Calculated properties

r2SCAN gives B at the Ga position (B_Ga) in monoclinic gallium oxide (Wyckoff position 4i, 4-fold coordinated by O, average bond length 1.85 Å) an off-center displacement of B (charge state +1) of 0.66 Å.